Calculated properties

formula  space group  functional  E$_{form}$ [eV atom⁻¹]
Rb3LiCo2Br8  P-3m1  r2SCAN+U+rVV10  -1.38
Ba4Cr2NbS9  P321  DFT (r2SCAN)  -1.82
La$_{2}$PdPt$_{3}$Al$_{4}$  P-4m2, No. 115  DFT (r2SCAN)  -1.14
ZnGa$_{3}$Sb$_{4}$  I-42m, No. 121  r2SCAN+rVV10  -0.14
Y$_{2}$RuZn  P4/mmm, No. 123  DFT (r2SCAN)  -0.35
KCdRuCl$_{6}$  P312, No. 149  r2SCAN+rVV10  -1.34
Hg$_{4}$MnSe$_{5}$  I-4, No. 82  r2SCAN+rVV10  -0.36
Y4Ni2InSn4  C2/m  DFT (r2SCAN)  -0.70
Sc$_{5}$Cu$_{4}$Zn  P4/mmm, No. 123  DFT (r2SCAN)  -0.30
Cs3Ac2PaTe6  C2/m  r2SCAN+rVV10  -1.55
SrNbGe3  P63/mmc  DFT (r2SCAN)  -0.48
HfPdAuZn  F-43m, No. 216  DFT (r2SCAN)  -0.56
Ti3Fe2Ni  P4/mmm  DFT (r2SCAN)  -0.27
Sr$_{3}$CoNb$_{2}$O$_{9}$  C2/m, No. 12  r2SCAN+U  -3.04
Zn2NiTeO6  C2/c  r2SCAN+U  -1.42
Ta$_{6}$Mo$_{5}$Sn  Immm, No. 71  DFT (r2SCAN)  -0.15
Sr2LaF8  Immm  DFT (r2SCAN)  -3.90
NbRhPt$_{2}$  P4/mmm, No. 123  DFT (r2SCAN)  -0.66
Sc4RhIr2Ga  R-3m  DFT (r2SCAN)  -0.99
NaVCl2F4  C2/m  DFT (r2SCAN)  -2.47
LaTbNBr$_{3}$  C2/m, No. 12  r2SCAN+rVV10  -2.18
Na$_{2}$CeNpN$_{4}$  P2/m, No. 10  DFT (r2SCAN)  -1.11
Ba$_{3}$CeV$_{2}$O$_{9}$  C2, No. 5  r2SCAN+U  -3.08
KBa2CeF8  I-4m2  r2SCAN+U  -4.09